formula; space group; case; method; remark; result
Sr₂MnGeO₆; Fm3̄m; -; r²SCAN+rVV10; -; bulk modulus B0 198 GPa
magnesium cadmium tin telluride (Mg₁₈Cd₅SnTe₂₄); P2; (110) surface; r2SCAN meta-GGA; may be polar; surface energy per unit area 0.44 J/m2